DFT results

- stannite Ag2CdGeSe4 [I-42m]: r²SCAN+rVV10 mass per unit volume 5.72 g/cm^3, E<sub>hull</sub> (compound itself excluded from the hull) 21 meV per atom, E<sub>coh</sub> 3.15 eV atom⁻¹
- InSe [Pnnm]: HSE mean atomic volume 28.2 Å³ per atom
- AsS<sub>3</sub>Sc<sub>3</sub>(100) surface [Pm-3m]: r²SCAN (remark: may be polar) surface energy σ 0.60 J/m²
- As<sub>4</sub>Cd<sub>2</sub>GeSn [I-4]: r²SCAN+rVV10 degree of elongation of the equilibrium particle shape 1, Wulff shape flatness 1.01, area fraction of the dominant facet family in the Wulff shape 32 %, ⟨γ⟩_Wulff 0.73 J/m², 5 nm particle formation energy -0.004 eV atom⁻¹, sphericity of the equilibrium crystal shape 0.96
- orthorhombic VHfCsO5 [Pna21, No. 33]: derived from HSE06, and from the study of self-trapping (r²SCAN, with the carrier's self-interaction removed), with any spin-orbit correction theoretical E<sub>g</sub> (incl. any SOC shift) − small electron polaron level depth 2.55 eV
- K<sub>3</sub>S<sub>4</sub>W [Pnma]: HSE theoretical minimum vertical gap between the valence and conduction bands 0.96 eV, theoretical energy gap including spin-orbit interaction 0.95 eV
- MgHg(SH)SCl [P21/m]: HSE06+D3 theoretical band gap E<sub>g</sub> 2.48 eV
- C<sub>2</sub>N<sub>4</sub>Ti [Pbcn]: HSE theoretical minimum vertical gap between the valence and conduction bands 2.57 eV
- CsLa2PS2 [R-3m]: r²SCAN+rVV10 formation energy per atom -2.07 eV atom⁻¹
- Cl<sub>4</sub>I<sub>2</sub>K<sub>2</sub>PbSn(112) surface [P2<sub>1</sub>/c]: r²SCAN+rVV10 surface energy σ 0.22 J/m²
- Zn5Ga3Al2As5S5 [Pmm2]: r²SCAN mass per unit volume 4.41 g/cm^3, E<sub>hull</sub> (compound itself excluded from the hull) 11 meV per atom, E<sub>coh</sub> 3.35 eV atom⁻¹
- Ag<sub>2</sub>GeIn<sub>2</sub>Se<sub>6</sub> [Cc]: HSE theoretical band gap E<sub>g</sub> 1.36 eV [observed: optical gap = 1.59 eV (single crystal, 200 K)]
- CoNi4Cu11 [R3m]: r²SCAN mass per unit volume 9.24 g/cm^3, E<sub>hull</sub> (compound itself excluded from the hull) 43 meV per atom, E<sub>coh</sub> 4.10 eV atom⁻¹, DOS at the Fermi level 0.57 per eV per atom
- O<sub>7</sub>Si<sub>2</sub>Tl<sub>2</sub> [P2<sub>1</sub>/c]: r²SCAN formation energy per atom -1.99 eV atom⁻¹
- Au<sub>3</sub>C<sub>2</sub>Ti<sub>3</sub>(0001) surface [P6<sub>3</sub>/mmc]: the study of adsorption in HSE06+D4 (starting from r²SCAN's structures) (remark: on one of two sides that nearly tie) adsorption energy of oxygen from HSE06 with the D4 dispersion correction 2.91 eV
- Li2PbW3O12 [P2/c]: r²SCAN+U formation energy per atom -2.07 eV atom⁻¹
- α-S<sub>3</sub>Sm<sub>2</sub> [Pnma]: r²SCAN shear modulus of elasticity 40 GPa, E 104 GPa
- C<sub>12</sub>Nb<sub>16</sub>Sn<sub>5</sub> [P-6m2]: r²SCAN+rVV10 theoretical band gap E<sub>g</sub> 0.00 eV
- Cd<sub>3</sub>F<sub>6</sub>SSn [P1]: r²SCAN mass per unit volume 5.65 g/cm^3, E<sub>hull</sub> (compound itself excluded from the hull) 58 meV per atom, E<sub>coh</sub> 3.44 eV atom⁻¹
- Cu<sub>4</sub>ScTh [F-43m]: r²SCAN shear modulus of elasticity 43 GPa, E 114 GPa
- BaHf<sub>6</sub>N<sub>9</sub>Rb [Imm2]: r²SCAN formation energy per atom -1.67 eV atom⁻¹
- PbZn(BO3)2 [P21/c]: r²SCAN+rVV10 formation energy per atom -1.96 eV atom⁻¹
- RuSiTa(111) surface [Pnma]: r²SCAN WF 4.54 eV
- Ga<sub>2</sub>Ge<sub>3</sub>TeZr<sub>3</sub> [Pmmn]: r²SCAN formation energy per atom -0.67 eV atom⁻¹
- GeMg<sub>4</sub>S<sub>2</sub> [Fd-3m]: HSE theoretical minimum vertical gap between the valence and conduction bands 1.63 eV, theoretical energy gap including spin-orbit interaction 1.58 eV
- F<sub>6</sub>Li<sub>2</sub>Nb(10-10) surface [P-31m]: r²SCAN surface energy σ 0.34 J/m²
- WIrAl [F-43m], (210) surface: r²SCAN WF 4.53 eV
- Mg3Cu2 [P4/mbm]: r²SCAN shear modulus of elasticity 38 GPa, E 95 GPa
- Mg<sub>3</sub>O<sub>52</sub>Te<sub>24</sub>Tl [R3], no spin: r²SCAN formation energy per atom -1.21 eV atom⁻¹
- Lu<sub>2</sub>Te<sub>3</sub> [R-3m]: r²SCAN formation energy per atom -1.49 eV atom⁻¹
- Al<sub>2</sub>La(10-12) surface [P6/mmm]: r²SCAN WF 3.10 eV
- BIr<sub>3</sub>Sm [Cm]: GGA-PBEsol formation energy per atom -0.62 eV atom⁻¹